crystal, space group, system, functional, remark, result, observed
orthorhombic GePb₂Se₄, "Ama2, orthorhombic", -, LAK, doubtful: it includes the strain energy of another functional's geometry, formation energy -0.5 eV per atom, -
monoclinic Ag₄AlAu₂Cu₂, "Cm, monoclinic", -, LDA, doubtful: it includes the strain energy of another functional's geometry, energy of mixing from Ag4Au4Al and Cu4Ag4Al in the Cm structure -6.963 meV/atom, -
tetragonal CrN₄Ta₄W₃, "I4mm, tetragonal", -, MACE-MPA-0 (machine-learned potential), -, transverse speed of sound in a polycrystal 2.606 km/s; elastic Debye temperature 379.8 K, -
α-O₂Pb, -, "substitutional iron impurity at the lead site (FePb), 1 in 8", r2SCAN, -, lattice constant a 4.961 Å; lattice constant b 5.881 Å; lattice constant c 5.402 Å; mean distance from the doped site to its 6 nearest neighbours 1.896 Å; change in volume per atom -4.180 %, -
orthorhombic BNU, "Cmcm, orthorhombic", -, PBEsol+SOC, doubtful: it includes the strain energy of another functional's geometry, formation energy -1.2 eV per atom, -
rhombohedral Cl₆KNa₂Y, "R3, rhombohedral", "substitutional selenium impurity at the chlorine site (SeCl) (site 1 of 2), 1 in 18", PBEsol, -, calculated widest gap near the Fermi level 3.486 eV; calculated gap between filled and empty levels 0.337 eV, -
FeB-type GeZr, -, "substitutional aluminum impurity at the germanium site (AlGe), 1 in 16", LDA, -, density of states within about 0.4 eV of the Fermi level 0.348 states/eV per atom, -
Sc10BC, C2/m, -, PBEsol, -, density of states within about 0.4 eV of the Fermi level 1.430 states/eV per atom, -
In3Ga2Al2Sb7, Cm, "neutral Ga-on-Sb antisite (site 4 of 7), 42-atom cell", HSE06, -, calculated gap between filled and empty levels 0.000 eV, -
CaY2Au3, P4/mmm, "Ni substituting for Au (14-fold site), 1 in 12", r2SCAN, -, lattice constant a 3.583 Å; lattice constant c 10.75 Å; mean distance from the doped site to its 14 nearest neighbours 3.253 Å; change in volume per atom -1.252 %, -
K2Li2PbO4, C2/m, "neutral K vacancy, 27-atom cell", r2SCAN, -, mean outward shift of the defect site's first shell of neighbours -0.038 Å; largest shift of a host atom 0.274 Å, -
rhombohedral CaIrLa₂, "R3m, rhombohedral", -, HSE06, -, density of states within about 0.4 eV of the Fermi level 0.780 states/eV per atom, -
hexagonal Al₃RuTi₂, "P6₃/mmc, hexagonal", "(101̄0) surface, 8.8 Å film", HSE06, -, work function 3.9 eV, -
monoclinic F₄HNa₅, "C2/m, monoclinic", -, OFR2, -, calculated band gap 4.6 eV, -
rhombohedral S₃Se₂Zn₅, "R3m, rhombohedral", "substitutional phosphorus impurity at the sulfur site (PS) (site 2 of 3), 11.1% P", r2SCAN, doubtful, net spin moment of the cell 0.428 μB; largest spin moment on one atom 0.066 μB, -
hexagonal AsHfOs, "P6̄2m, hexagonal", -, HSE06, -, calculated band gap 0.0 eV, "band gap 0 eV (C22 (Fe2P type), a metal, no gap)"